Q: What does HSE06 hybrid DFT give for Pd2Pt3Ag4 [Fmm2]?
A: The calculated electronic band gap is 0.00 eV.